DFT results

crystal, system, functional, remark, "passivation reaction energy at the midgap Fermi level of amorphous InGaZnO4, chemical potential set by Cl2 molecules (negative if exothermic) [eV]", "reaction energy of passivation by HCl with release of 1/2 H2, Fermi level at midgap of amorphous InGaZnO4 (negative = exothermic) [eV]"
O vacancy with added Cl near the amorphous Al2O3/amorphous InGaZnO4 interface, 0.7 Å from interface 2 on the amorphous InGaZnO4 side, HISS, one site in one model; a lower structure may be missing; not checked against measurements, -0.70, 0.32